Simulation summary

solid Zr(C9H19O4Si2)2(OSiMe3)2 (C9H19O4Si2 has SMILES C[Si](C)(C)OC(=O)C=C([O-])O[Si](C)(C)C), crystal of discrete molecules packed in C2/c, 2 f.u. in the primitive cell; rev-vdW-DF2 (remark: the volume may be wrong, to judge by measurements); Zr-O bond length (avg.) 2.103 Å; min. intermol. O-H dist. 2.41 Å; smallest intermolecular H–H separation 2.22 Å; min. intermol. C-H dist. 2.82 Å
solid Zr(C9H16NO2)2(NEt2)2 (C9H16NO2 has SMILES COCCCN=C(C)C=C(C)[O-]), crystal of discrete molecules packed in C2/c, 2 f.u. in the primitive cell; rev-vdW-DF2; Zr-O bond length (avg.) 2.092 Å; Zr-N bond length (avg.) 2.246 Å; smallest intermolecular H–H separation 2.19 Å; min. intermol. C-H dist. 2.76 Å; min. intermol. O-H dist. 2.67 Å